Computed values

| crystal | system | method | remark | stable charge across the gap of amorphous Si3N4 [e] |
|---|---|---|---|---|
| a regular O atom (as a self-trapping site) near the interface of SiO2 on Si3N4 | 2.5 Å into the amorphous SiO2 from interface 1, at a site bonded to 2 Si | HSE06 | one site in one model; shallow levels aren't counted | 0.00 |